1. Y3WO7 (space group Cmcm): r²SCAN+U bulk modulus B0 163 GPa
2. C2 S1 Sc4 (space group Cmcm): r²SCAN+rVV10 formation enthalpy -1.12 eV per atom
3. As1 K1 O4 Zn1 (space group I4̄): r²SCAN+rVV10 magnetization M 0.00 μ_B/atom
4. wurtz-kesterite Li₂ZnSnS₄: r2SCAN meta-GGA volume 21.4 Å³/atom
5. Mg1 O3 Sn2 (space group Pnma): HSE06 hybrid DFT calculated Eg (direct) 2.03 eV
6. O16 Pt3 S4 Ti1 (space group P1): HSE06 hybrid DFT calculated bandgap energy 2.71 eV
7. Cu2 Ga2 Nd1 (space group I4/mmm): r2SCAN meta-GGA formation enthalpy -0.45 eV per atom
8. CdGeN2 (space group Pna21): DD-RSH-CAM with spin-orbit coupling calculated DD-RSH-CAM minimum direct gap minus fundamental gap 0.00 eV